Calculated properties

formula, symmetry, system, functional, formation enthalpy [eV]
hexagonal Ge2Bi2Te5, P-3m1, "neutral Li interstitial, 36-atom cell, from the pure elements", r²SCAN+rVV10, -0.95